Calculated properties

## argutite (germanium dioxide), (V(Ge)–V(O)) defect complex, charge -1, spin 1/2, about Cs symmetry, nucleus: Ge with 6 O at 1.78 to 1.95 Å, 3.34 Å from the atom with the most spin, mean of 2 alike
HSE06 results
remark: the isotropic part lacks core polarization
a_iso(⁷³Ge): 0.96 MHz
b(⁷³Ge) (hyperfine tensor with A∥ = a + 2b): -0.08 MHz

## zinc-blende SiGe in F-43m, vacancy of Ge next to a vacancy of Si, an ordered alloy, charge -3, spin 1/2, about C1 symmetry, nucleus: Ge with 3 Si at 2.42 to 2.45 Å, 3.41 Å from the atom with the most spin
HSE06 results
remark: sensitive to the k-mesh; the isotropic part lacks core polarization
a_iso(⁷³Ge): -112 MHz
b(⁷³Ge) (hyperfine tensor with A∥ = a + 2b): -5.10 MHz